{"compound": "cubic PbS(100)/orthorhombic MoO3(100)", "method": "r2SCAN+rVV10 with HSE06 band edges", "valence band offset (PbS relative to MoO3) [eV]": 3.08, "conduction band offset (PbS relative to MoO3) [eV]": 0.322}
{"compound": "cubic GaSb(100)/defect chalcopyrite ZnAl2Te4(001), coincidence cell 2", "method": "r2SCAN+rVV10 with HSE06 band edges", "valence band offset (GaSb relative to ZnAl2Te4) [eV]": 1.58, "conduction band offset (GaSb relative to ZnAl2Te4) [eV]": -0.00198}
{"compound": "cubic GaAs(110)/chalcopyrite AgAlTe2(101)", "method": "r2SCAN+rVV10 with HSE06 band edges", "valence band offset (GaAs relative to AgAlTe2) [eV]": 0.411, "conduction band offset (GaAs relative to AgAlTe2) [eV]": -0.245}
{"compound": "tetragonal Ba2HfS4(001)/hexagonal MoSe2(0001)", "method": "r2SCAN+rVV10 with HSE06 band edges", "valence band offset (Ba2HfS4 relative to MoSe2) [eV]": 0.533, "conduction band offset (Ba2HfS4 relative to MoSe2) [eV]": 0.754}
{"compound": "cubic AgCl(100)/cubic Si(110), coincidence cell 4", "method": "r2SCAN+rVV10 with HSE06 band edges", "valence band offset (AgCl relative to Si) [eV]": -1.19, "conduction band offset (AgCl relative to Si) [eV]": 0.0515}
{"compound": "tetragonal CuGaTe2(103)/cubic Si(100)", "method": "r2SCAN+rVV10 with HSE06 band edges", "valence band offset (CuGaTe2 relative to Si) [eV]": 0.369, "conduction band offset (CuGaTe2 relative to Si) [eV]": 0.453}
{"compound": "brownmillerite Ba2In2O5(100)/kesterite Cu2ZnGeTe4(001)", "method": "r2SCAN+rVV10 with HSE06 band edges", "valence band offset (Ba2In2O5 relative to Cu2ZnGeTe4) [eV]": -1.40, "conduction band offset (Ba2In2O5 relative to Cu2ZnGeTe4) [eV]": 0.390}
{"compound": "monoclinic InGa3N4(010) [wurtzite (11-20)]/tetragonal ZnSiAs2(100)", "method": "r2SCAN+rVV10 with HSE06 band edges", "valence band offset (InGa3N4 relative to ZnSiAs2) [eV]": -1.61, "conduction band offset (InGa3N4 relative to ZnSiAs2) [eV]": -1.12}
{"compound": "orthorhombic SnS(100)/hexagonal SrIn2P2(10-10)", "method": "r2SCAN+rVV10 with HSE06 band edges", "valence band offset (SnS relative to SrIn2P2) [eV]": -1.57, "conduction band offset (SnS relative to SrIn2P2) [eV]": -1.34}
{"compound": "tetragonal PrSF(001)/tetragonal CuInSe2(110)", "method": "r2SCAN+rVV10 with HSE06 band edges", "remark": "4f levels left out", "valence band offset (PrSF relative to CuInSe2) [eV]": -1.62, "conduction band offset (PrSF relative to CuInSe2) [eV]": -0.285}
{"compound": "R-3m MgB9N(0001) on P63/mmc MoS2(0001)", "method": "r2SCAN+rVV10 with HSE06 band edges", "valence band offset (MgB9N relative to MoS2) [eV]": 0.0384, "conduction band offset (MgB9N relative to MoS2) [eV]": 0.946}
{"compound": "trigonal BiPO4(0001)/cubic Ge(111)", "method": "r2SCAN+rVV10 with HSE06 band edges", "valence band offset (BiPO4 relative to Ge) [eV]": -3.38, "conduction band offset (BiPO4 relative to Ge) [eV]": 1.04}